{"compound": "decomposition of adsorbed RuF to Ru and F adatoms on Ru(0001) precovered with 23.6 × 10¹⁴ B atoms/cm²", "system": "1.02 nm² surface supercell", "method": "r2SCAN+rVV10//rev-vdW-DF2", "remark": "this method puts whole depositions too far uphill; the surface itself rearranges; the layer rearranges into a lower form than its reference; the layer has a lower arrangement that the search missed; the search may have missed a lower arrangement of the layer", "ΔE of reaction with adsorbates at infinite separation [eV]": -0.58}
{"compound": "sublimation Zr2(C8H14NO2)2(OiPr)6(s) → Zr2(C8H14NO2)2(OiPr)6(g) (C8H14NO2 has SMILES COCCN=C(C)C=C(C)[O-])", "system": "crystalline molecular solid, P-1 symmetry, primitive-cell Z = 1", "method": "r2SCAN-D4//rev-vdW-DF2", "remark": "the same calculation in rev-vdW-DF2 missed its lab check on differences between like compounds", "sublimation energy excluding zero-point and thermal contributions [kJ mol⁻¹]": 168.3, "molar enthalpy of sublimation at T = 298 K, taken as the electronic sublimation energy minus 2RT [kJ mol⁻¹]": 163.3, "D4 contribution to ΔE_sub (static) [kJ mol⁻¹]": 126.6}
{"compound": "InMo6S8", "space_group": "R-3", "system": "r2SCAN structure", "method": "r2SCAN + Boltzmann transport with a constant relaxation time", "remark": "this method missed its lab check on Hall coefficients for a constant mean free path; the mean Hall coefficient's sign depends on the scattering that is assumed", "ordinary Hall coefficient R0 at 295 K in a weak field parallel to a (negative for electron-like carriers) [×10⁻¹⁰ m³/C]": -3.84, "ordinary weak-field Hall coefficient at 295 K with the field along the c axis (negative for electron-like carriers) [×10⁻¹⁰ m³/C]": -1.13, "ordinary Hall effect (OHE) coefficient averaged over orientations at 295 K (weak field, negative for electrons) [×10⁻¹⁰ m³/C]": -2.94}
{"compound": "aqueous conversion of [Fe(NO3)3(H2O)2] (pentagonal bipyramidal, sextet, ligand bound by 5 O) to [Fe(NO3)3(H2O)3] (pentagonal bipyramidal, sextet, ligand bound by 4 O)", "system": "balanced by liquid water; ligand, in any protonation state: nitrate", "method": "ωB97M-V/SMD//B3LYP-D4 with no outer waters", "remark": "not checked against measurements", "standard Gibbs free energy change at 25 °C [kJ mol⁻¹]": 16.4}
{"compound": "thermal ALD of NiSi on Ni/Si-terminated NiSi(111) from NiCp2, then SiH3N(CH3)2", "system": "doses: 10 Pa for 2 s then 100 Pa for 10 s, with 5 s purges", "method": "a mean-field microkinetic model on r2SCAN+rVV10//rev-vdW-DF2 (worse than guessing on published processes)", "remark": "this model missed its lab check; the model has no sink for the precursor's carbon, so any that stays limits growth; no growth of NiSi, with solid Si3N4 favoured; that may be false, as this functional puts deposition too far uphill; not yet steady", "net GPC (Ni, 200 °C) [atoms/nm²]": 0.00, "net GPC (Si, 200 °C) [atoms/nm²]": 0.00}
{"compound": "diamond-cubic Ge", "space_group": "Fd-3m", "system": "vacancy of Ge, at the measured lattice, charge -1, spin 1/2, about Cs symmetry, nucleus: Ge with 4 Ge at 2.45 to 2.49 Å, 2.49 Å from the atom with the most spin, mean of 2 alike", "method": "r2SCAN on HSE06 geometries", "remark": "probably depends on the cell's size; sensitive to the k-mesh; rough, as it's sensitive to the k-mesh; the isotropic part lacks core polarization", "a_iso(⁷³Ge) [MHz]": -6.95, "⁷³Ge dipolar hyperfine constant T (A∥ = a_iso + 2T) [MHz]": -2.10}
{"compound": "Pt", "space_group": "Fm-3m", "system": "free-standing 1.81 nm thick (111) film, 8 atomic layers, 300 K, current along [1-21]", "method": "r2SCAN on rescaled PBEsol geometries", "remark": "not checked against measurements", "ballistic-limit G/W (chemical potential shift Δμ = -0.2 eV) [G₀/nm]": 41.2, "ballistic-limit G/W (chemical potential shift Δμ = -0.1 eV) [G₀/nm]": 43.4, "ballistic-limit G/W (chemical potential shift Δμ = +0.1 eV) [G₀/nm]": 35.1, "ballistic-limit G/W (chemical potential shift Δμ = +0.2 eV) [G₀/nm]": 29.3}
{"compound": "N_O in a-In2O3", "system": "3-fold O site, pre-defect bonds to In of 2.07/2.08/2.14 Å", "method": "r²SCAN", "remark": "a learned potential made the glass; not checked against measurements, and a related check on crystals missed; one site in one model", "charge-state transition level (+/-) referenced to the VBM [eV]": 1.11}
{"compound": "gas-phase reaction Te(OH)2 → Te(OH) + OH", "method": "PBE0-D3(BJ)", "initial-state Te-O bond length for the ligand that is lost [Å]": 1.949, "total Mayer-Wiberg bond order to the leaving ligand": 0.83, "relaxed stretching force constant of the bond being broken [N/m]": 338, "sum of Bader atomic charges over the leaving ligand in the reactant [e]": -0.56, "De to unrelaxed fragments [kJ mol⁻¹]": 302}
{"compound": "amorphous In-Ga-Zn oxide (In:Ga:Zn = 4:1:1)", "system": "Ga atom (bonded to 5 O; 3.21 Å from the defect) at an O vacancy holding one H (charge +1; as H on metal; the missing O was bonded to 2 In and 2 Ga; nearest metals Ga at 1.8 Å, Ga at 2.0 Å, In at 2.3 Å, In at 2.4 Å and Ga at 3.4 Å)", "method": "r²SCAN", "remark": "not checked against measurements; a learned potential made the glass; without the cell's charged background, about 0.2 eV higher per unit of positive charge; with the core hole its sign may differ", "initial-state ΔBE(Ga 1s) vs. the Ga mean in the defect-free film [eV]": 0.21, "initial-state ΔBE(Ga 1s) vs. the same atom without the defect [eV]": 0.07}
{"compound": "methyl-functionalized amorphous SiO2 (model of SiOCH) with 2.8 Si-CH3/nm² and 1.4 OH/nm²", "system": "inhibitor layer of pivalic acid (bound by tBuCOOH + OH* → C5H9O2* + H2O), 1.45 nm² surface unit cell", "method": "optB88-vdW//r2SCAN+rVV10", "remark": "r2SCAN+rVV10 missed its lab check on layers' densities and losses; another form might fill its gaps; one patch of a glass that a learned potential made; the slab may have a lower form; this layer may not form", "reaction energy per molecule for raising the grafting density from 0 to 0.7 nm⁻² [eV]": -0.24, "reaction energy per molecule for raising the grafting density from 0.7 to 1.4 nm⁻² [eV]": 0.36}
{"compound": "diamond cubic elemental silicon", "space_group": "Fd-3m", "system": "O-Li pair (O_i–Li_i), charge +1, Cs symmetry, local vibrational mode: the highest of 4", "method": "RPBE at r2SCAN's lattice", "vibrational wavenumber in the harmonic approximation using a cell with 64 sites and a single k point [cm^-1]": 1015}
{"compound": "elementary step Al(CH3)2F* + * → Al(CH3)2* + F* on RuAl(100) with Al termination", "method": "harmonic transition-state theory on r2SCAN+rVV10//rev-vdW-DF2", "remark": "the same calculation in rev-vdW-DF2 missed its lab check on barriers", "base-10 logarithm of the forward reaction rate constant in s⁻¹ at 200 °C": 0.7, "base-10 logarithm of the forward reaction rate constant in s⁻¹ at 300 °C": 2.9, "base-10 logarithm of the forward reaction rate constant in s⁻¹ at 400 °C": 4.5, "log₁₀(k_−1/s⁻¹), reverse step, per site with θ = 1 for each reacting adsorbate, T = 300 °C": 10.5, "log10 of the probability of reaction per surface impingement from the gas at 300 °C": 0.0}
{"compound": "β-Si3N4(0001) with 6.0 NH2 and 6.0 NH per nm²", "system": "band of the scissor of NH2 bonded to Hf and Si (the higher in wavenumber of 2 such; one mode per cell) at the reacting site after the step N-H* + Hf(OMe)4 → N-Hf(OMe)3* + MeOH, 1.5 nm² cell", "method": "r2SCAN+rVV10", "remark": "such values missed their lab check in r2SCAN+rVV10; the product may have lower forms", "harmonic frequency [cm^-1]": 1588, "ν̃_harm with H replaced by ²H [cm^-1]": 1173}
{"compound": "the reaction SiH3CH2CHCH2* → CH2CHCH2* + SiH3* on Si-terminated NiSi2(111)", "method": "rev-vdW-DF2", "length of the breaking C-Si bond in the transition state [Å]": 2.07, "modulus of the imaginary harmonic frequency of the transition structure on a rigid slab [cm^-1]": 217, "Bader charge on the adsorbate in the transition state (net) [e]": -0.36, "zero-point energy correction to the forward activation energy [eV]": -0.07}
{"compound": "gallium(III) nitride", "space_group": "P6_3mc", "system": "wurtzite-type, stretched along [10-10] with transverse and shear stresses relaxed to zero", "method": "RPBE", "remark": "the same calculation in r2SCAN missed its lab check", "ideal tensile strength σ_ideal at the first Cauchy stress maximum [GPa]": 30.7}